Relaxed structures from a DFT study of these cases:
- interstitial I in Ni3Si (Pm-3m)
- a neutral Ni vacancy in Ni3Si (Pm-3m)
- I trapped at a vacancy of Ni in Ni3Si (Pm-3m)
- a neutral Si vacancy in Ni3Si (Pm-3m)
- I trapped at a vacancy of Si in Ni3Si (Pm-3m)
- I migration by the interstitial mechanism in Ni3Si (Pm-3m); at rest I takes a site of Si and pushes that atom out

They can include metastable forms, forms that only their symmetry keeps from distorting, and reference structures, such as a clean host or a free molecule. Many lattices were held, and may come from another functional. Learned potentials proposed many of the starting structures, and made any amorphous part.

A supercell (1 I, 81 Ni and 27 Si atoms), relaxed in r2SCAN:
109
Lattice="10.3966 0 0 0 10.3966 0 0 0 10.3966" pbc="T T T"
Si 3.501 0.035 0.005
Ni 5.259 1.736 0.014
Ni 7.682 1.685 0.021
Ni 1.754 1.794 -0.001
Si 3.494 3.459 0.002
Ni 1.829 5.244 0.005
Ni 5.151 5.215 0.004
Ni 8.647 5.256 0
Si 3.508 6.911 0.001
Ni 1.896 8.571 0.005
Ni 5.128 8.627 0.004
Ni 9.739 1.906 0.052
Ni 3.457 1.749 1.713
Ni 8.728 3.433 1.695
Ni 6.932 5.191 1.742
Ni 5.201 6.923 1.744
Ni 1.745 0.009 1.831
Ni 5.193 0.01 1.751
Ni 8.646 0.058 1.762
Ni 1.704 3.497 1.769
Ni 5.191 3.467 1.752
Ni 3.478 5.191 1.768
Ni 0.007 5.259 1.761
Ni 1.774 6.927 1.757
Ni 8.632 6.919 1.774
Ni 0.001 8.566 1.812
Ni 3.486 8.677 1.787
Ni 6.913 8.654 1.759
Si 0.155 1.804 1.996
Ni 6.889 1.759 2.076
Ni 5.085 1.737 3.499
Ni 1.734 1.76 3.518
Ni 8.843 1.755 3.498
Si 3.472 3.485 3.478
Si 6.933 3.518 3.499
Ni 1.742 5.222 3.484
Ni 5.21 5.206 3.471
Ni 8.656 5.19 3.462
Si 3.487 6.932 3.473
Si 6.919 6.928 3.482
Si 10.394 6.928 3.506
Ni 1.744 8.638 3.491
Ni 5.208 8.656 3.475
Ni 8.643 8.667 3.475
Si 3.479 10.388 3.489
Si 6.919 10.362 3.499
Si 0.008 3.62 3.604
Si -0.001 10.273 3.582
Ni 6.915 1.738 5.122
Ni 8.664 0.012 5.188
Ni 3.451 1.734 5.162
Ni 1.747 3.489 5.208
Ni 5.197 3.477 5.192
Ni 8.661 3.469 5.192
Ni 3.479 5.206 5.195
Ni 6.933 5.204 5.199
Ni 10.391 5.237 5.228
Ni 1.751 6.928 5.202
Ni 5.202 6.929 5.194
Ni 8.647 6.925 5.203
Ni 10.389 8.628 5.222
Ni 3.478 8.659 5.191
Ni 6.929 8.662 5.194
Ni 1.737 10.387 5.195
Ni 5.199 10.39 5.187
Ni 0.045 1.742 5.29
Ni 1.886 1.746 6.895
Ni 5.092 1.735 6.862
Ni 8.613 1.753 6.874
Si 3.482 3.488 6.92
Si 6.919 3.486 6.895
Si 10.395 3.524 6.906
Ni 1.748 5.207 6.918
Ni 5.207 5.206 6.917
Ni 8.645 5.161 6.937
Si 3.481 6.929 6.917
Si 6.922 6.926 6.909
Si 10.391 6.913 6.881
Ni 1.757 8.652 6.902
Ni 5.207 8.654 6.91
Ni 8.626 8.686 6.915
Si 3.495 10.381 6.896
Si 6.898 10.394 6.881
Si 10.391 10.358 6.883
Ni 0.08 1.749 8.321
Ni 6.812 1.759 8.396
Ni 10.393 8.532 8.527
Ni 1.838 -0.001 8.582
Ni 8.557 0.056 8.632
Ni 1.747 3.488 8.646
Ni 5.18 3.481 8.643
Ni 3.479 5.201 8.635
Ni 6.92 5.197 8.65
Ni 0.003 5.263 8.606
Ni 1.772 6.921 8.64
Ni 5.2 6.918 8.65
Ni 8.622 6.913 8.612
Ni 3.494 8.641 8.615
Ni 6.899 8.637 8.633
Ni 5.176 10.392 8.642
Ni 3.495 1.758 8.717
Ni 8.668 3.42 8.734
Si 0.105 3.863 10.336
I 0.047 10.124 10.301
Si 6.83 3.668 10.389
Si 0.024 6.887 10.393
Si 6.874 6.911 10.394
Ni 8.572 8.528 10.392
Si 6.796 10.142 10.387

A supercell (1 I, 81 Ni and 27 Si atoms), relaxed in r2SCAN:
109
Lattice="10.3966 0 0 0 10.3966 0 0 0 10.3966" pbc="T T T"
Si 3.467 3.47 0.034
Ni 1.754 5.236 0.004
Ni 5.179 5.236 0.003
Ni 8.653 6.949 1.537
Ni 8.593 10.373 1.539
Ni 6.882 1.732 1.637
Ni 0.001 1.792 1.631
Ni 1.78 3.478 1.665
Ni 5.159 3.47 1.671
Ni 0.004 5.215 1.695
Ni 3.471 5.217 1.748
Ni 6.919 5.215 1.695
Ni 1.749 6.932 1.73
Ni 5.189 6.936 1.738
Ni 0.006 8.605 1.67
Ni 6.909 8.648 1.712
Ni 3.477 8.65 1.723
Ni 1.808 10.387 1.683
Ni 5.186 10.383 1.734
Ni 3.481 1.724 1.752
Ni 8.644 3.488 1.756
Ni 8.499 1.509 3.316
Si 6.698 3.45 3.324
Si 0.263 3.495 3.329
Si 3.486 3.482 3.438
Ni 8.66 5.568 3.353
Ni 8.604 8.524 3.419
Si 6.878 10.324 3.439
I 10.385 0.004 3.474
Ni 5.219 1.71 3.468
Ni 1.795 1.783 3.469
Ni 1.739 5.221 3.466
Ni 5.21 5.201 3.468
Si 0.055 6.939 3.464
Si 3.491 6.928 3.468
Si 6.859 6.938 3.46
Ni 1.814 8.601 3.476
Ni 5.183 8.661 3.473
Si 3.491 10.377 3.471
Ni 8.686 3.541 4.146
Ni 5.264 0.015 5.197
Ni 3.483 1.682 5.19
Ni 1.835 3.483 5.2
Ni 5.106 3.47 5.189
Ni 6.992 5.051 5.235
Ni 10.341 5.068 5.231
Ni 3.468 5.256 5.181
Ni 1.692 6.908 5.206
Ni 5.239 6.905 5.197
Ni 6.924 8.629 5.197
Ni 3.486 8.654 5.207
Ni 8.551 10.358 5.223
Ni 1.76 0.006 5.266
Ni 6.987 1.923 5.252
Ni 10.31 1.977 5.299
Ni 8.657 6.946 5.255
Ni 10.38 8.615 5.268
Si 8.65 3.431 6.152
Ni 1.767 1.715 6.938
Ni 5.162 1.698 6.932
Si 3.469 3.469 6.947
Ni 1.779 5.24 6.937
Ni 5.152 5.236 6.932
Si 0.019 6.938 6.949
Si 6.911 6.942 6.933
Si 3.467 6.966 6.928
Ni 1.746 8.651 6.931
Ni 5.199 8.655 6.918
Si 3.481 10.357 6.935
Si 6.884 10.366 6.948
Ni 8.656 1.468 7.035
Ni 8.668 5.401 7.027
Ni 8.648 8.683 6.976
Si 0.023 10.371 6.956
Si 0.368 3.494 7.101
Si 6.549 3.474 7.09
Ni 8.663 3.453 8.495
Ni 0.028 1.728 8.687
Ni 3.462 1.693 8.654
Ni 6.896 1.728 8.688
Ni 0.026 5.205 8.684
Ni 3.466 5.244 8.674
Ni 6.903 5.201 8.678
Ni 1.732 6.946 8.661
Ni 5.197 6.944 8.655
Ni 8.662 6.952 8.748
Ni 0.005 8.665 8.658
Ni 3.467 8.66 8.659
Ni 6.918 8.661 8.659
Ni 1.735 10.382 8.655
Ni 5.189 10.379 8.652
Ni 1.827 3.47 8.756
Ni 5.103 3.469 8.755
Ni 8.66 10.381 8.779
Ni 8.659 5.099 10.348
Ni 1.769 1.703 10.392
Ni 5.148 1.697 10.387
Ni 8.658 1.842 10.352
Si 6.926 3.474 10.38
Si 10.393 3.487 10.368
Si 0.019 6.932 10.371
Si 3.467 6.941 10.395
Si 6.904 6.939 10.377
Ni 1.747 8.659 10.386
Ni 5.185 8.658 10.391
Ni 8.655 8.664 10.36
Si 0.018 10.383 10.377
Si 3.477 10.379 10.38
Si 6.878 10.375 10.365

A supercell (1 I, 81 Ni and 27 Si atoms), relaxed in r2SCAN:
109
Lattice="10.3966 0 0 0 10.3966 0 0 0 10.3966" pbc="T T T"
Ni 5.154 1.766 0.003
Si 6.927 3.472 0.003
Ni 5.204 5.192 0
Ni 8.656 5.196 0
Si 3.483 6.917 0.001
Si 6.93 6.919 -0.001
Ni 1.751 3.506 1.54
Ni 5.265 0 1.636
Ni 8.568 0.003 1.6
Ni 10.395 8.58 1.639
Ni 0.026 1.817 1.677
Ni 6.919 1.763 1.703
Ni 5.203 3.476 1.734
Ni 8.648 3.489 1.722
Ni -0.001 5.194 1.723
Ni 3.474 5.195 1.723
Ni 6.927 5.194 1.729
Ni 1.746 6.869 1.682
Ni 5.208 6.91 1.718
Ni 8.655 6.904 1.716
Ni 3.498 8.632 1.695
Ni 6.931 8.633 1.707
Ni 1.794 10.39 1.661
Ni 3.449 1.744 1.778
Si 3.853 10.314 3.32
Si 3.471 6.89 3.449
Ni 1.778 8.477 3.373
Si 6.898 10.388 3.438
I 10.205 10.378 3.412
Ni 5.223 1.753 3.471
Ni 8.578 1.821 3.466
Ni 1.727 2.363 3.494
Si 3.598 3.532 3.462
Si 6.919 3.507 3.458
Si 10.264 3.553 3.465
Ni 1.735 5.049 3.464
Ni 5.206 5.222 3.469
Ni 8.653 5.224 3.471
Si 0.026 6.884 3.452
Si 6.926 6.889 3.459
Ni 5.252 8.595 3.453
Ni 8.585 8.553 3.459
Ni 1.963 0.288 4.067
Ni 1.757 6.885 5.111
Ni 5.255 0.001 5.199
Ni 6.921 1.769 5.202
Ni 5.203 3.467 5.2
Ni 8.662 3.478 5.215
Ni 0.007 5.2 5.212
Ni 3.467 5.187 5.208
Ni 6.924 5.21 5.189
Ni 5.158 6.939 5.199
Ni 8.68 6.922 5.212
Ni 6.919 8.619 5.206
Ni 3.423 8.748 5.187
Ni 8.543 0 5.271
Ni 3.438 1.726 5.307
Ni 0.042 8.633 5.28
Ni 0.059 1.761 5.368
Ni 1.741 3.511 5.515
Ni 1.7 10.379 6.12
Ni 5.252 1.737 6.944
Si 6.927 3.485 6.942
Si 3.603 3.575 6.949
Ni 5.238 5.219 6.928
Ni 8.62 5.218 6.934
Si 3.523 6.918 6.923
Si 6.926 6.921 6.929
Ni 5.226 8.639 6.935
Ni 8.605 1.751 6.962
Si 10.268 3.588 6.96
Ni 1.737 5.359 6.982
Si 10.349 6.906 6.954
Ni 1.751 8.344 7.008
Ni 8.618 8.627 6.953
Si 3.711 10.331 7.002
Si 10.121 10.335 7.032
Si 6.915 10.392 6.98
Si 1.74 1.868 7.105
Ni 3.48 1.763 8.606
Ni 10.389 1.766 8.624
Ni 1.733 3.515 8.612
Ni 1.734 10.38 8.571
Ni 5.206 0.005 8.717
Ni 8.643 0.006 8.731
Ni 6.921 1.737 8.707
Ni 5.218 3.475 8.669
Ni 8.638 3.48 8.671
Ni 3.485 5.205 8.667
Ni 6.926 5.204 8.679
Ni 10.38 5.203 8.669
Ni 5.207 6.924 8.665
Ni 8.651 6.92 8.669
Ni 3.476 8.649 8.674
Ni 10.393 8.649 8.679
Ni 6.923 8.659 8.67
Ni 1.734 6.912 8.808
Ni 1.759 1.707 10.335
Si 0.035 0.004 10.368
Si 3.461 0 10.375
Si 6.92 0.001 10.361
Ni 8.682 1.776 10.388
Si 3.481 3.474 10.38
Si 10.39 3.494 10.369
Ni 1.736 5.195 10.366
Si 10.386 6.902 10.388
Ni 5.21 8.634 10.384
Ni 8.649 8.627 10.378
Ni 1.751 8.7 10.386

A supercell (1 I, 81 Ni and 27 Si atoms), relaxed in r2SCAN:
109
Lattice="10.3966 0 0 0 10.3966 0 0 0 10.3966" pbc="T T T"
Si 10.394 0.016 0
Ni 8.668 1.726 0.006
Ni 1.759 5.193 0.002
Ni 1.74 8.682 0.002
Ni 8.655 8.682 0.005
Ni 5.215 6.926 0.671
Ni 5.205 0.021 1.704
Ni 3.483 1.687 1.653
Ni 6.939 1.705 1.72
Ni 10.379 1.713 1.716
Ni 5.309 3.424 1.713
Ni 1.698 3.468 1.661
Ni 8.612 3.479 1.722
Ni 10.384 5.152 1.702
Ni 3.559 5.443 1.736
Ni 6.89 5.359 1.727
Ni 1.635 6.947 1.723
Ni 8.755 6.934 1.73
Ni 10.395 8.723 1.713
Ni 1.782 10.373 1.713
Ni 8.617 10.371 1.727
Ni 3.532 8.523 1.772
Ni 6.864 8.514 1.78
Si 5.188 7.025 2.676
Ni 1.653 1.663 3.45
I 3.469 3.471 3.448
Si 3.418 0.011 3.458
Si 6.996 0.006 3.461
Si 10.367 0.014 3.458
Ni 5.264 1.615 3.504
Ni 8.674 1.732 3.451
Si 6.983 3.421 3.471
Si 10.374 3.425 3.456
Ni 1.618 5.228 3.471
Ni 8.7 5.154 3.466
Si 10.378 6.953 3.483
Ni 1.685 8.713 3.468
Ni 8.695 8.687 3.47
Ni 5.33 5.061 3.562
Si 7.295 6.905 3.629
Si 3.082 6.96 3.633
Ni 5.198 8.967 3.571
Ni 5.204 6.969 5.038
Ni 1.716 0.007 5.208
Ni 8.67 0.012 5.195
Ni 6.956 1.72 5.205
Ni 10.384 1.724 5.207
Ni 8.666 3.449 5.201
Ni 10.38 5.163 5.216
Ni 3.434 8.679 5.228
Ni 6.964 8.672 5.223
Ni 10.391 8.705 5.207
Ni 3.458 1.674 5.253
Ni 1.668 3.45 5.259
Ni 5.278 3.461 5.329
Ni 6.986 5.213 5.258
Ni 3.44 5.274 5.287
Ni 1.629 6.944 5.299
Ni 8.755 6.934 5.295
Ni 5.208 0.011 5.354
Si 3.44 0.002 6.947
Si 6.961 0.011 6.936
Si 10.394 0.01 6.944
Ni 1.714 1.725 6.947
Ni 5.208 1.749 6.918
Ni 8.679 1.727 6.938
Si 3.449 3.453 6.941
Ni 5.208 5.299 6.907
Si 6.933 6.94 6.937
Ni 5.201 8.565 6.909
Ni 1.702 8.7 6.944
Ni 8.691 8.703 6.941
Si 6.977 3.448 6.952
Si 10.382 3.452 6.958
Ni 1.698 5.173 6.952
Ni 8.697 5.163 6.954
Si 10.394 6.934 6.977
Si 3.468 6.955 6.953
Ni 5.202 0.042 8.517
Ni 5.2 3.433 8.521
Ni 3.458 5.185 8.619
Ni 6.941 5.185 8.632
Ni 1.694 6.935 8.611
Ni 8.704 6.934 8.606
Ni 3.456 8.684 8.626
Ni 6.942 8.68 8.626
Ni 1.72 0.007 8.676
Ni 8.674 0.007 8.678
Ni 3.455 1.731 8.653
Ni 6.947 1.73 8.654
Ni 10.395 1.729 8.671
Ni 1.722 3.457 8.676
Ni 8.678 3.453 8.678
Ni 0.005 5.184 8.7
Ni 5.2 6.929 8.694
Ni 10.395 8.681 8.693
Ni 5.211 1.738 10.34
Ni 5.189 4.881 10.284
Si 7.193 6.935 10.264
Si 3.228 6.95 10.252
Ni 5.199 8.965 10.273
Si 3.441 0.018 10.363
Si 6.957 0.025 10.382
Ni 1.717 1.722 10.391
Si 3.44 3.428 10.354
Si 6.973 3.435 10.367
Si 10.381 3.443 10.388
Ni 8.662 5.182 10.394
Si 10.395 6.934 10.375

A supercell (1 I, 81 Ni and 27 Si atoms), relaxed in r2SCAN:
109
Lattice="10.3966 0 0 0 10.3966 0 0 0 10.3966" pbc="T T T"
Ni 5.199 1.738 0.03
Si 3.508 3.501 0.003
Si 6.89 3.501 0.003
Si 0 6.908 0.003
Ni 2.055 1.755 0.093
Ni 8.343 1.755 0.094
Si 0.001 3.728 0.117
Si 0 10.128 0.088
Ni 0.001 1.825 1.676
Ni 5.199 3.486 1.735
Ni 3.483 5.211 1.718
Ni 6.914 5.211 1.718
Ni 1.766 6.92 1.697
Ni 5.199 6.931 1.722
Ni 8.631 6.92 1.698
Ni 0 8.556 1.71
Ni 3.491 8.649 1.711
Ni 6.906 8.649 1.711
Ni 1.82 10.391 1.693
Ni 5.199 10.387 1.733
Ni 8.578 10.391 1.693
Ni 1.765 3.496 1.755
Ni 8.633 3.496 1.755
Ni 0 5.241 1.786
Ni 3.526 1.746 1.854
Ni 6.871 1.746 1.853
Si 0 6.923 3.419
I 0 0.033 3.464
Ni 5.199 1.737 3.487
Ni 1.743 1.817 3.495
Ni 8.655 1.818 3.495
Si 0.001 3.501 3.471
Si 3.5 3.502 3.468
Si 6.897 3.502 3.468
Ni 1.773 5.227 3.457
Ni 5.199 5.212 3.463
Ni 8.625 5.227 3.457
Si 3.502 6.916 3.458
Si 6.896 6.916 3.458
Ni 1.826 8.582 3.456
Ni 8.571 8.583 3.457
Ni 5.198 8.654 3.463
Si 3.506 10.383 3.468
Si 6.891 10.383 3.468
Ni 3.508 1.748 5.119
Ni 6.89 1.748 5.119
Ni 0 5.307 5.108
Ni 1.741 3.515 5.188
Ni 5.199 3.482 5.205
Ni 8.656 3.515 5.188
Ni 3.488 5.198 5.203
Ni 6.909 5.197 5.203
Ni 1.8 6.919 5.199
Ni 5.199 6.93 5.204
Ni 8.597 6.919 5.199
Ni 0 8.485 5.181
Ni 3.496 8.659 5.21
Ni 6.901 8.659 5.209
Ni 1.806 10.373 5.247
Ni 5.199 10.392 5.206
Ni 8.591 10.374 5.247
Ni 0.001 1.805 5.409
Ni 1.978 1.753 6.849
Ni 8.42 1.753 6.849
Si 0 3.857 6.78
Si 0 10.008 6.803
Ni 5.199 1.738 6.904
Si 3.498 3.497 6.936
Si 6.9 3.497 6.936
Ni 1.776 5.242 6.933
Ni 5.199 5.204 6.948
Ni 8.621 5.242 6.933
Si 0 6.909 6.94
Si 3.51 6.93 6.942
Si 6.887 6.93 6.942
Ni 1.778 8.613 6.94
Ni 8.618 8.613 6.94
Ni 5.199 8.662 6.948
Si 3.506 10.379 6.951
Si 6.892 10.379 6.951
Si 0.001 1.739 7.719
Ni 1.583 0.071 8.621
Ni 8.815 0.071 8.622
Ni 1.577 3.404 8.628
Ni 8.821 3.404 8.628
Ni 5.199 0.016 8.667
Ni 3.5 1.737 8.65
Ni 6.897 1.737 8.65
Ni 5.199 3.455 8.668
Ni 3.453 5.146 8.666
Ni 6.945 5.146 8.666
Ni 0 5.286 8.669
Ni 1.795 6.927 8.681
Ni 5.199 6.931 8.666
Ni 8.602 6.927 8.681
Ni 0 8.564 8.67
Ni 3.454 8.714 8.664
Ni 6.943 8.714 8.664
Ni 0.001 1.729 9.722
Ni 1.756 5.193 10.388
Ni 5.199 5.209 10.381
Ni 8.641 5.193 10.388
Si 3.492 6.93 10.385
Si 6.905 6.93 10.385
Ni 1.765 8.664 10.377
Ni 5.199 8.658 10.38
Ni 8.632 8.663 10.377
Si 3.514 10.377 10.382
Si 6.884 10.377 10.382

A supercell (1 I, 80 Ni and 27 Si atoms), relaxed in r2SCAN:
108
Lattice="10.3966 0 0 0 10.3966 0 0 0 10.3966" pbc="T T T"
Si 6.931 0.002 0
I 1.732 1.731 -0.001
Ni 5.17 1.732 0
Ni 8.691 1.733 0
Si 6.93 3.462 0
Si 3.688 3.687 0
Si 10.174 3.686 0
Ni 1.732 5.17 -0.001
Ni 5.274 5.273 0
Ni 8.588 5.274 0
Si 0.003 6.93 0
Si 3.463 6.93 0
Si 6.931 6.93 0
Ni 5.274 8.587 0
Ni 8.587 8.587 0
Ni 1.733 8.69 0
Si 3.687 10.173 0
Si 10.174 10.173 0
Ni 6.93 1.732 1.713
Ni 5.217 3.477 1.744
Ni 8.642 3.477 1.744
Ni 3.477 5.216 1.744
Ni 10.386 5.217 1.743
Ni 1.733 6.929 1.713
Ni 3.478 8.641 1.744
Ni 10.386 8.641 1.742
Ni 5.217 10.385 1.743
Ni 8.642 10.385 1.742
Ni 3.502 1.731 1.767
Ni 10.356 1.73 1.768
Ni 1.731 3.502 1.767
Ni 6.93 5.203 1.773
Ni 5.203 6.93 1.773
Ni 8.659 6.93 1.774
Ni 6.93 8.659 1.774
Ni 1.731 10.355 1.768
Si 6.931 -0.001 3.486
Ni 1.732 1.731 3.486
Ni 5.214 1.732 3.468
Ni 8.645 1.731 3.469
Si 3.471 3.471 3.486
Si 6.931 3.466 3.487
Si 10.389 3.471 3.486
Ni 1.732 5.213 3.468
Ni 5.192 5.192 3.482
Ni 8.671 5.192 3.481
Si -0.001 6.93 3.486
Si 3.466 6.93 3.487
Si 6.932 6.931 3.484
Ni 1.732 8.644 3.469
Ni 5.192 8.671 3.482
Ni 8.672 8.671 3.481
Si 3.471 10.389 3.486
Si 10.389 10.389 3.486
Ni 5.198 0.004 5.198
Ni 8.665 0.004 5.198
Ni 3.471 1.731 5.198
Ni 6.93 1.732 5.198
Ni 10.39 1.731 5.198
Ni 1.732 3.47 5.198
Ni 5.198 3.461 5.198
Ni 8.665 3.461 5.198
Ni 0.005 5.197 5.198
Ni 3.461 5.197 5.198
Ni 6.931 5.199 5.198
Ni 1.732 6.929 5.198
Ni 5.2 6.931 5.198
Ni 8.664 6.931 5.198
Ni 0.005 8.664 5.198
Ni 3.461 8.664 5.198
Ni 6.931 8.664 5.198
Ni 1.732 10.39 5.198
Si 6.931 -0.001 6.91
Ni 1.732 1.731 6.91
Ni 5.214 1.732 6.928
Ni 8.645 1.731 6.928
Si 3.472 3.471 6.91
Si 6.931 3.466 6.909
Si 10.389 3.471 6.91
Ni 1.732 5.213 6.928
Ni 5.192 5.192 6.915
Ni 8.671 5.192 6.915
Si 0 6.93 6.91
Si 3.466 6.93 6.909
Si 6.932 6.931 6.913
Ni 1.732 8.644 6.928
Ni 5.192 8.671 6.915
Ni 8.672 8.671 6.915
Si 3.471 10.389 6.91
Si 10.39 10.389 6.91
Ni 3.503 1.731 8.629
Ni 10.356 1.73 8.628
Ni 1.732 3.502 8.629
Ni 6.93 5.203 8.623
Ni 5.203 6.93 8.623
Ni 8.659 6.93 8.623
Ni 6.93 8.659 8.623
Ni 1.731 10.355 8.628
Ni 6.93 1.732 8.683
Ni 5.217 3.477 8.652
Ni 8.642 3.477 8.652
Ni 3.477 5.216 8.652
Ni 10.386 5.216 8.653
Ni 1.733 6.929 8.683
Ni 3.478 8.641 8.652
Ni 10.386 8.641 8.654
Ni 5.217 10.385 8.653
Ni 8.642 10.385 8.654

A supercell (1 I, 80 Ni and 27 Si atoms), relaxed in r2SCAN:
108
Lattice="10.3966 0 0 0 10.3966 0 0 0 10.3966" pbc="T T T"
Ni 5.253 1.736 0
Si 1.834 1.834 0
Ni 8.557 1.789 0
Si 6.914 3.488 0
Si 3.602 3.602 0
Si 10.283 3.574 0
Ni 5.227 5.227 0
Ni 8.631 5.222 0
Ni 1.736 5.253 0
Si 3.488 6.914 0
Si 6.903 6.903 0
Si 10.389 6.896 0
Ni 8.55 8.55 0.001
Ni 1.789 8.557 0
Ni 5.222 8.631 0
Si 3.574 10.283 0
I 10.277 10.277 0
Si 6.896 10.389 0
Ni 3.477 1.751 1.639
Ni 1.751 3.477 1.639
Ni 1.799 0.019 1.703
Ni 5.194 0.001 1.738
Ni 0.019 1.799 1.704
Ni 5.201 3.47 1.746
Ni 8.651 3.477 1.748
Ni 0.001 5.194 1.738
Ni 3.47 5.201 1.745
Ni 3.477 8.65 1.748
Ni 6.916 1.744 1.78
Ni 6.924 5.193 1.753
Ni 1.744 6.916 1.779
Ni 5.193 6.924 1.753
Ni 8.649 6.908 1.764
Ni 6.908 8.65 1.763
Ni 10.394 8.578 1.828
Ni 8.579 10.394 1.828
Ni 1.747 1.746 3.436
Si 0.003 0.002 3.491
Si 3.472 0.001 3.475
Si 6.905 0.001 3.503
Ni 5.163 1.731 3.465
Ni 8.688 1.749 3.478
Si 0.002 3.472 3.475
Si 3.465 3.465 3.469
Si 6.927 3.463 3.486
Ni 1.731 5.163 3.465
Ni 5.193 5.193 3.477
Ni 8.666 5.189 3.477
Si 0.001 6.905 3.503
Si 3.463 6.927 3.486
Si 6.924 6.924 3.479
Ni 8.649 8.649 3.493
Ni 1.749 8.687 3.478
Ni 5.19 8.665 3.476
Ni 1.734 0.016 5.198
Ni 5.188 0.005 5.199
Ni 8.665 0.005 5.199
Ni 0.017 1.734 5.198
Ni 3.453 1.733 5.199
Ni 6.924 1.731 5.199
Ni 1.733 3.452 5.199
Ni 5.193 3.459 5.199
Ni 8.665 3.463 5.199
Ni 0.005 5.187 5.199
Ni 3.459 5.193 5.199
Ni 6.927 5.194 5.199
Ni 1.731 6.924 5.199
Ni 5.194 6.927 5.199
Ni 8.662 6.92 5.199
Ni 0.005 8.664 5.199
Ni 3.464 8.665 5.199
Ni 6.92 8.662 5.199
Si 0.003 0.003 6.907
Si 3.472 0.001 6.922
Si 6.905 0.001 6.894
Ni 5.162 1.731 6.932
Ni 8.688 1.749 6.919
Si 0.002 3.471 6.923
Si 3.465 3.465 6.928
Si 6.927 3.463 6.911
Ni 1.731 5.162 6.932
Ni 5.194 5.193 6.92
Ni 8.665 5.19 6.921
Si 0.001 6.905 6.894
Si 3.463 6.927 6.911
Si 6.924 6.924 6.918
Ni 8.649 8.649 6.904
Ni 1.749 8.688 6.919
Ni 5.19 8.665 6.921
Ni 1.747 1.746 6.961
Ni 6.917 1.744 8.618
Ni 8.651 3.477 8.65
Ni 6.924 5.193 8.645
Ni 1.745 6.916 8.617
Ni 5.193 6.924 8.645
Ni 8.649 6.908 8.634
Ni 6.908 8.649 8.634
Ni 10.394 8.578 8.57
Ni 3.477 8.651 8.65
Ni 8.578 10.393 8.57
Ni 1.799 0.019 8.694
Ni 5.194 0.001 8.659
Ni 0.019 1.799 8.694
Ni 5.201 3.47 8.652
Ni 0.001 5.194 8.659
Ni 3.47 5.201 8.652
Ni 3.477 1.751 8.758
Ni 1.751 3.477 8.758

A supercell (1 I, 81 Ni and 26 Si atoms), relaxed in r2SCAN:
108
Lattice="10.3966 0 0 0 10.3966 0 0 0 10.3966" pbc="T T T"
I 0 0 0
Si 3.495 -0.001 0
Si 6.902 -0.001 0
Ni 5.198 1.734 0
Ni 1.801 1.8 0
Ni 8.595 1.801 0
Si 0 3.494 0
Si 3.488 3.487 0
Si 6.908 3.487 0
Ni 1.735 5.198 0
Ni 5.198 5.198 0
Ni 8.661 5.198 0
Si 0 6.901 0
Si 3.488 6.908 0
Si 6.908 6.908 0
Ni 1.801 8.594 0
Ni 8.595 8.594 0
Ni 5.198 8.66 0
Ni 5.198 -0.001 1.736
Ni 3.48 1.742 1.744
Ni 6.916 1.743 1.744
Ni 1.743 3.48 1.744
Ni 5.198 3.469 1.736
Ni 8.653 3.48 1.744
Ni 0 5.198 1.736
Ni 3.47 5.198 1.736
Ni 6.926 5.197 1.736
Ni 1.743 6.916 1.744
Ni 5.198 6.926 1.736
Ni 8.653 6.915 1.744
Ni 3.48 8.652 1.744
Ni 6.916 8.652 1.744
Ni 1.801 -0.001 1.802
Ni 8.595 -0.001 1.802
Ni 0 1.801 1.802
Ni 0 8.594 1.801
Si 0 -0.001 3.495
Si 3.488 -0.001 3.488
Si 6.908 -0.001 3.488
Ni 1.744 1.742 3.481
Ni 5.198 1.735 3.47
Ni 8.653 1.742 3.481
Si 0 3.487 3.488
Si 3.47 3.469 3.47
Si 6.926 3.469 3.47
Ni 1.736 5.198 3.47
Ni 5.198 5.198 3.469
Ni 8.66 5.198 3.47
Si 0 6.908 3.488
Si 3.47 6.926 3.47
Si 6.926 6.926 3.47
Ni 1.743 8.652 3.48
Ni 5.198 8.659 3.47
Ni 8.653 8.652 3.48
Ni 1.735 -0.001 5.198
Ni 8.661 -0.001 5.199
Ni 0 1.734 5.199
Ni 3.47 1.735 5.199
Ni 6.926 1.735 5.199
Ni 1.736 3.469 5.199
Ni 5.198 3.468 5.199
Ni 8.66 3.469 5.199
Ni 0 5.197 5.199
Ni 3.469 5.198 5.199
Ni 6.928 5.198 5.199
Ni 1.736 6.926 5.199
Ni 5.198 6.927 5.199
Ni 8.66 6.926 5.199
Ni 0 8.66 5.199
Ni 3.47 8.659 5.198
Ni 6.927 8.659 5.199
Ni 5.198 10.395 5.198
Si 0 -0.001 6.902
Si 3.488 -0.001 6.909
Si 6.908 -0.001 6.909
Ni 1.744 1.742 6.917
Ni 5.198 1.735 6.927
Ni 8.653 1.742 6.917
Si 0 3.487 6.909
Si 3.47 3.469 6.927
Si 6.926 3.469 6.927
Ni 1.736 5.197 6.927
Ni 5.198 5.198 6.928
Ni 8.66 5.198 6.927
Si 0 6.907 6.909
Si 3.47 6.926 6.927
Si 6.926 6.926 6.927
Ni 1.744 8.652 6.916
Ni 5.198 8.659 6.927
Ni 8.653 8.652 6.917
Ni 0 1.8 8.595
Ni 0 8.594 8.595
Ni 1.802 10.395 8.595
Ni 8.595 10.395 8.595
Ni 5.198 -0.001 8.662
Ni 3.48 1.743 8.653
Ni 6.916 1.742 8.653
Ni 1.743 3.479 8.653
Ni 5.198 3.469 8.66
Ni 8.653 3.479 8.653
Ni 0 5.198 8.662
Ni 3.47 5.197 8.66
Ni 6.927 5.198 8.661
Ni 1.744 6.915 8.653
Ni 5.198 6.926 8.661
Ni 8.653 6.916 8.653
Ni 3.48 8.652 8.653
Ni 6.916 8.652 8.653
